First-principles data

In$_{4}$Bi (P$\bar{3}$m1, trigonal), +3.6% shear deformation between [0001] and [11$\bar{2}$0]
functional: r2SCAN
density of states within about 0.2 eV of the Fermi level: 0.408 states/eV per atom
energy relative to the unstrained cell: 1.238 meV/atom
shear stress: 0.356 GPa

CsYHgSe$_{3}$ (Cmcm, orthorhombic), +0.75% uniaxial deformation along [010]
functional: GW (G0W0 from HSE06)
computed smallest direct gap: 2.780 eV
measured: unstrained CsYHgSe3 (orthorhombic, Cmcm): band gap = 2.54 eV (single crystal, (001) face, measured on (001) crystal face)

C26H12Br4GaS14 (P21/m), +1.6% biaxial strain in the (001) plane
functional: rVV10
computed band gap: 0.00 eV

Sc2CoGa (P4/mmm)
functional: MACE-MPA-0 (machine-learned potential)
lowest optical phonon at the zone centre (negative if imaginary): 115.8 cm⁻¹